* a Si dangling bond (backed by two C and one N) with Sb in place of the Si near the interface of nitrided SiO2 on 4H-SiC(11-20), 0.7 Å into the 4H-SiC from interface 2: DFT (r2SCAN) (remark: one site in one model; shallow levels aren't counted) stable charge across the gap of 4H-SiC 0.00 e